Simulation summary

| crystal | symmetry | theory | result |
|---|---|---|---|
| orthorhombic FeRu5Ti6 | Immm, No. 71 | DFT (r2SCAN) | EFG tensor eigenvalue Vzz for Fe -0.30 ×10²¹ V/m²; asymmetry parameter of the electric field gradient at Fe 0.71 |
| triclinic C11H15N3O4S | P-1, No. 2 | r2SCAN+rVV10 | EFG tensor eigenvalue Vzz for S 2.04 ×10²¹ V/m²; asymmetry parameter of the electric field gradient at S 0.74; size of the S NMR quadrupolar coupling CQ 3.42 MHz; highest zero-field quadrupole resonance frequency of the S nuclei 1.86 MHz |
| triclinic C36H30I2P2Pd | P-1, No. 2 | r2SCAN+rVV10 | EFG tensor eigenvalue Vzz for P -6.06 ×10²¹ V/m²; asymmetry parameter of the electric field gradient at P 0.10; EFG tensor eigenvalue Vzz for I 65.8 ×10²¹ V/m²; asymmetry parameter of the electric field gradient at I 0.27; size of the I NMR quadrupolar coupling CQ 1094 MHz; highest zero-field quadrupole resonance frequency of the I nuclei 324 MHz |
| orthorhombic CaRh2YZn | Imm2, No. 44 | DFT (r2SCAN) | EFG tensor eigenvalue Vzz for Ca -2.53 ×10²¹ V/m²; asymmetry parameter of the electric field gradient at Ca 0.67; size of the Ca NMR quadrupolar coupling CQ 2.49 MHz; highest zero-field quadrupole resonance frequency of the Ca nuclei 0.509 MHz; EFG tensor eigenvalue Vzz for Y -6.29 ×10²¹ V/m²; asymmetry parameter of the electric field gradient at Y 0.75 |
| monoclinic O6P4Se | P2_1/c, No. 14 | r2SCAN+rVV10 | EFG tensor eigenvalue Vzz for Se 47.1 ×10²¹ V/m²; asymmetry parameter of the electric field gradient at Se 0.05 |
| orthorhombic AlHfRh | Pnma, No. 62 | DFT (r2SCAN) | EFG tensor eigenvalue Vzz for Al 2.09 ×10²¹ V/m²; asymmetry parameter of the electric field gradient at Al 0.17; size of the Al NMR quadrupolar coupling CQ 7.42 MHz; highest zero-field quadrupole resonance frequency of the Al nuclei 2.21 MHz |
| cubic Cu3Te4Ti | P-43m, No. 215 | r2SCAN+rVV10 | EFG tensor eigenvalue Vzz for Cu -1.15 ×10²¹ V/m²; asymmetry parameter of the electric field gradient at Cu 0.00; size of the Cu NMR quadrupolar coupling CQ 6.12 MHz; highest zero-field quadrupole resonance frequency of the Cu nuclei 3.06 MHz; EFG tensor eigenvalue Vzz for Ti 0.00 ×10²¹ V/m²; EFG tensor eigenvalue Vzz for Te -16.9 ×10²¹ V/m² |
| orthorhombic Al2N3Y | Cmc2_1, No. 36 | DFT (r2SCAN) | EFG tensor eigenvalue Vzz for Y 4.94 ×10²¹ V/m²; asymmetry parameter of the electric field gradient at Y 0.67; EFG tensor eigenvalue Vzz for Al 0.79 ×10²¹ V/m²; asymmetry parameter of the electric field gradient at Al 0.82; size of the Al NMR quadrupolar coupling CQ 2.79 MHz; highest zero-field quadrupole resonance frequency of the Al nuclei 0.761 MHz |
| rhombohedral Mg3Rh4Sb | R-3m, No. 166 | DFT (r2SCAN) | EFG tensor eigenvalue Vzz for Sb -3.54 ×10²¹ V/m²; asymmetry parameter of the electric field gradient at Sb 0.00; size of the Sb NMR quadrupolar coupling CQ 46.4 MHz; highest zero-field quadrupole resonance frequency of the Sb nuclei 13.9 MHz |
| hexagonal Ga3GePtRhSc3 | P-6, No. 174 | DFT (r2SCAN) | EFG tensor eigenvalue Vzz for Ga 6.85 ×10²¹ V/m²; asymmetry parameter of the electric field gradient at Ga 0.02; size of the Ga NMR quadrupolar coupling CQ 28.3 MHz; highest zero-field quadrupole resonance frequency of the Ga nuclei 14.2 MHz; EFG tensor eigenvalue Vzz for Ge -9.29 ×10²¹ V/m²; asymmetry parameter of the electric field gradient at Ge 0.00 |
| ScHf3Ni2 | Pmc21 | DFT (r2SCAN) | EFG tensor eigenvalue Vzz for Sc -1.48 ×10²¹ V/m²; asymmetry parameter of the electric field gradient at Sc 0.26; size of the Sc NMR quadrupolar coupling CQ 7.85 MHz; highest zero-field quadrupole resonance frequency of the Sc nuclei 1.67 MHz |
| triclinic Rb2Co[B6O7(OH)6]2·4H2O | P-1, No. 2 | r2SCAN+U | EFG tensor eigenvalue Vzz for Rb 2.21 ×10²¹ V/m²; asymmetry parameter of the electric field gradient at Rb 0.86; size of the Rb NMR quadrupolar coupling CQ 7.13 MHz; highest zero-field quadrupole resonance frequency of the Rb nuclei 3.98 MHz; EFG tensor eigenvalue Vzz for Co -10.5 ×10²¹ V/m²; asymmetry parameter of the electric field gradient at Co 0.81 |
| C5H4N2O5Pb | P21/c | r2SCAN+rVV10 | EFG tensor eigenvalue Vzz for Pb -12.9 ×10²¹ V/m²; asymmetry parameter of the electric field gradient at Pb 0.09 |
| trigonal ordered ScMg0.5Zn1.5 | P-3m1, No. 164 | DFT (r2SCAN) | EFG tensor eigenvalue Vzz for Mg 0.24 ×10²¹ V/m²; asymmetry parameter of the electric field gradient at Mg 0.00; size of the Mg NMR quadrupolar coupling CQ 1.15 MHz; highest zero-field quadrupole resonance frequency of the Mg nuclei 0.345 MHz |
| triclinic CoCs2Cu3F10 | P-1, No. 2 | r2SCAN+U | EFG tensor eigenvalue Vzz for Cs -5.86 ×10²¹ V/m²; asymmetry parameter of the electric field gradient at Cs 0.29; size of the Cs NMR quadrupolar coupling CQ 0.486 MHz; highest zero-field quadrupole resonance frequency of the Cs nuclei 0.103 MHz; EFG tensor eigenvalue Vzz for Co 9.46 ×10²¹ V/m²; asymmetry parameter of the electric field gradient at Co 0.24 |
| rhombohedral Ga2La2SrZn2 | R-3m, No. 166 | DFT (r2SCAN) | EFG tensor eigenvalue Vzz for Sr -2.34 ×10²¹ V/m²; asymmetry parameter of the electric field gradient at Sr 0.00; size of the Sr NMR quadrupolar coupling CQ 17.3 MHz; highest zero-field quadrupole resonance frequency of the Sr nuclei 2.88 MHz; EFG tensor eigenvalue Vzz for La 2.54 ×10²¹ V/m²; asymmetry parameter of the electric field gradient at La 0.00 |